Simulation summary

* B-V2O5 (C2/c), (111) surface: the study of adsorption in HSE06 (starting from r2SCAN+rVV10's structures) adsorption energy of H by HSE06 -1.47 eV
* zirconium nitride (Zr<sub>7</sub>N<sub>8</sub>) (Fmm2): r²SCAN density 6.54 g/cm³, energy above competing phases 49 meV/atom, cohesive energy 7.05 eV/atom, states at Fermi level 0.23 per eV per atom
* andalusite-type Al<sub>2</sub>GeO<sub>5</sub>: HSE net magnetic moment 0.00 μB per atom
* platinum silicide (Pt<sub>5</sub>Si<sub>4</sub>) (P2<sub>1</sub>/m), (001)-oriented surface: r²SCAN surface energy 1.45 J/m²
* HfTiGe<sub>2</sub>AsTe (P4/nmm), nonmagnetic calculation: r2SCAN+rVV10 theoretical band gap 0.00 eV
* WMn4Sb4 (I4/m): r²SCAN bulk modulus 50 GPa
* strontium hafnium tantalum oxide (Sr<sub>2</sub>HfTaO<sub>6</sub>) (P2<sub>1</sub>/c): r²SCAN volume 13.3 Å³ per atom
* Gd2Ru2O7 (Fd-3m): r²SCAN bulk modulus 206 GPa
* TlBa<sub>2</sub>RhNb<sub>2</sub>O<sub>9</sub> (P-3m1): r²SCAN formation energy -2.54 eV per atom
* Mg5N2Te2 (Pbam): r2SCAN+rVV10 formation energy -0.90 eV per atom
* NaYGaSbO<sub>6</sub> (Pc), H interstitial defect (H<sub>i</sub>): the study of a defect in DD-RSH-CAM (with r2SCAN+rVV10's lattice and size correction) formation energy of interstitial H⁺ at the valence-band top, from H2 gas, by DD-RSH-CAM -3.11 eV
* Ba3NF3 (P21/m): r²SCAN electronic permittivity by r2SCAN 3.60